At the r2SCAN+rVV10 level, intermetallic Li₃CuCd₆ [P2₁/m] shows a magnetic moment per atom of 0.00 μ_B/atom.
According to r2SCAN, intermetallic KY₂Au₄ [I4/mmm] has a magnetic moment per atom of 0.00 μ_B/atom.
According to r2SCAN, terbium molybdenum silicide (TbMoSi) [P4/nmm] (remark: 4f moments left out; the magnetic order is undecided) has a magnetic moment per atom of 0.13 μ_B/atom.
At the r2SCAN+U+rVV10 level, Mn13V2O30 [R-3] (remark: the magnetic order is undecided) shows a magnetic moment per atom of 0.91 μ_B/atom.
At the r2SCAN level, Pd8Ge [I4/mmm] shows a magnetic moment per atom of 0.00 μ_B/atom.
At the r2SCAN level, NdRuGeF [P4/nmm] (remark: 4f moments left out) shows a magnetic moment per atom of 0.00 μ_B/atom.
At the r2SCAN level, TaS₂Br₂ [Fddd] shows a magnetic moment per atom of 0.00 μ_B/atom.
According to r2SCAN, Ba2SrO(O2)2 [I4/mmm] has a magnetic moment per atom of 0.00 μ_B/atom.
At the r2SCAN level, La₂Sc₅Zr₃C₂N₈ [Cm] shows a magnetic moment per atom of 0.00 μ_B/atom.
At the r2SCAN level, InBO₃ [P6̄2c] shows a magnetic moment per atom of 0.00 μ_B/atom.
According to r2SCAN, RbZn2VMoO8 [P21/c] has a magnetic moment per atom of 0.00 μ_B/atom.
At the HSE06 level, Sb₂O₅ [C2/m] shows a magnetic moment per atom of 0.00 μ_B/atom.
According to r2SCAN+rVV10, intermetallic TaNb₂Sn [P4/nmm] has a magnetic moment per atom of 0.00 μ_B/atom.
According to r2SCAN, Sc₂TeSe₂ [R3̄m] has a magnetic moment per atom of 0.00 μ_B/atom.
According to r2SCAN+rVV10, rubidium gallium germanide (RbGa₆Ge) [R3̄m] has a magnetic moment per atom of 0.00 μ_B/atom.
At the HSEsol level, gallium sulfide (Ga₂S₃) [P4̄m2] shows a magnetic moment per atom of 0.00 μ_B/atom.